When Sr3LaCr2O8 (space group Amm2, orthorhombic) is calculated with r2SCAN+U, the mean atomic volume is 13.1 Å³/atom.

When NiCuAu6 (space group I4/mmm, tetragonal) is calculated with r²SCAN, the mean atomic volume is 15.9 Å³/atom.

We ran r2SCAN+rVV10 on BaCeCuTe3 (space group Cmcm, orthorhombic) and found that its mean atomic volume is 32.6 Å³/atom.

We ran r2SCAN+rVV10 on KIn2PuBr6 (space group R3, rhombohedral) and found that its mean atomic volume is 36.7 Å³/atom.